First-principles data

DFT-PBEsol gives YPd3H (space group P6_3/mmc, hexagonal) a ρ(300 K) for 8 nm × 8 nm wire of 10.1 μΩ-cm.
DFT-PBEsol gives Zr3N2 (space group Immm) a ρ(300 K) for 8 nm × 8 nm wire of 20.7 μΩ-cm.